Task: estimate the rev-vdW-DF2 result for Ru(CO)4 on the C2H5-modified RuAl(100) slab (aluminum termination, initial C2H5 surface density 3.7 per nm²) (supercell area of 1.07 nm²) (remark: it may split as it lands).
Answer: d_min(Ru–Al), adsorbate Ru to surface Al 2.59 Å, d_min(C–Ru), adsorbate C to surface Ru 2.03 Å, d_min(C–Al), adsorbate C to surface Al 2.15 Å, d_min(O–Al), adsorbate O to surface Al 1.88 Å, longest Ru-C bond length in the adsorbate 2.24 Å and longest C-O bond length in the adsorbate 1.32 Å